First-principles data

crystal & symmetry & system & method & remark & result \\
\hline
the reaction Al(CH3CH(CH2)CH3)3* → Al(CH3CH(CH2)CH3)2* + CH3CH(CH2)CH3* on Al/Ni-terminated NiAl(110) precovered with 2.4 Me-amd per nm² & - & 1.64 nm² cell, Me-amd: N,N'-dimethylacetamidinate & harmonic transition-state theory on r2SCAN+rVV10//rev-vdW-DF2 & the same calculation in rev-vdW-DF2 missed its lab check on clean surfaces' barriers; it may split as it lands; the layer rearranges into a higher form than its reference, and a lower one may exist; may be too fast, as any rise to the separated fragments isn't counted & log₁₀ of the forward rate constant k$_{f}$ (s⁻¹) at 200 °C 5.7; log₁₀ of the forward rate constant k$_{f}$ (s⁻¹) at 300 °C 6.3; log₁₀ of the forward rate constant k$_{f}$ (s⁻¹) at 400 °C 6.8 \\
elimination of the cyclopentadienyl ligand from surface-bound Al(N(CH$_{3}$)$_{2}$)2(cyclopentadienyl), leaving Al(N(CH$_{3}$)$_{2}$)2* and cyclopentadienyl* on the Al-terminated (100) face of RuAl & - & - & harmonic transition-state theory on r2SCAN+rVV10//rev-vdW-DF2 & the same calculation in rev-vdW-DF2 missed its lab check on barriers; an adsorbate's ring lies on the surface, and has nearly left its metal & log₁₀ of the forward rate constant k$_{f}$ (s⁻¹) at 200 °C 9.2; log₁₀ of the forward rate constant k$_{f}$ (s⁻¹) at 300 °C 10.1; log₁₀ of the forward rate constant k$_{f}$ (s⁻¹) at 400 °C 10.7 \\
the aqueous cleavage of the Si-N bond of Si(NHSiH3)2(OH)-NHSiH3 (a cluster model of silicon nitride) by HO2⁻ (keeping its O-O bond) & - & 3 further explicit waters, etchant at 1 mol/L, associative path & LC-ωPBE-D3(BJ)/SMD//B3LYP-D4 & this method missed its lab check; in ωB97M-V/SMD it lies below a neighboring minimum, so is no barrier from that side & TS3 free energy vs. free reactants (Si-N bond rupture, 25 °C) 36.9 kJ/mol \\
a-In$_{2}$O$_{3}$ & - & O atom (neighbours In at 2.10 Å (which has 4 O), In at 2.17 Å (5 O), In at 2.24 Å (6 O), In at 2.41 Å (5 O); 2.57 Å from the defect) at an O vacancy (charge +2; the missing O was bonded to 3 In; nearest metals In at 2.2 Å, In at 2.4 Å, In at 2.6 Å, In at 3.0 Å and In at 3.4 Å) & HSE06 on r2SCAN geometries & such values missed their lab check; a learned potential made the glass & electric quadrupole coupling constant C_Q of the O-17 nucleus 2.78 MHz; quadrupolar asymmetry parameter η$_{Q}$ 0.75 \\
monoclinic HfO$_{2}$ & - & W$_{Hf}$–Sn$_{Hf}$ center, charge -2, spin 1, about C1 symmetry, nucleus: Hf with 7 O at 2.04 to 2.24 Å, 3.39 Å from the atom with the most spin & DD-PBE0 on HSE06 geometries & hardly checked against measurements for such a metal; the isotropic part lacks core polarization & ¹⁷⁷Hf isotropic hyperfine parameter a$_{iso}$ 9.18 MHz; ¹⁷⁷Hf dipolar HFC A$_{dip}$ (A∥ = A$_{iso}$ + 2A_dip) 0.26 MHz \\
wurtzite GaN & P63mc & interstitial Ta, charge +3, no free-carrier scattering, 1e20 defects/cm³, averaged over directions & r2SCAN + T-matrix and Boltzmann transport & this method missed its lab check on dopants that give free carriers; the defect's scattering is probably a little low & lattice thermal conductivity (T = 300 K, boundary mean free path Λ$_{b}$ = 20 nm) 12.2 W/(m·K); lattice thermal conductivity (T = 300 K, boundary mean free path Λ$_{b}$ = 100 nm) 20.9 W/(m·K); lattice thermal conductivity (T = 300 K, boundary mean free path Λ$_{b}$ = 1000 nm) 29.9 W/(m·K) \\
amorphous HfO2 on amorphous InGaZn4O7 & - & added N atom (bonded to 1 Ga at 1.87 Å, 2 Zn at 1.97 to 2.04 Å and 1 Hf at 2.08 Å; 0.9 Å into the amorphous InGaZn4O7 from the interface) at an O vacancy with added N (charge -1; 0.9 Å into the amorphous InGaZn4O7 from the interface) in a stack & r2SCAN ΔSCF on HSE06 geometries & atoms' shifts narrowly missed their lab check; one small model of the interface & N 1s core-level binding energy referenced to the a-InGaZn$_{4}$O$_{7}$ VBM (calibrated against one experimental line) 394.32 eV \\
amorphous Ga-Zn oxide (Ga:Zn = 1:2) & - & O atom (bonded to 1 Ga and 2 Zn; 3.53 Å from the defect) at an O vacancy (charge +2; the missing O was bonded to 4 Zn; nearest metals Zn at 2.2 Å, Zn at 2.6 Å, Zn at 2.8 Å, Ga at 3.1 Å and Zn at 3.3 Å) & HSE06 on r2SCAN geometries & such values missed their lab check; a learned potential made the glass; includes a lasting rearrangement of the glass & electric quadrupole coupling constant C_Q of the O-17 nucleus 4.68 MHz \\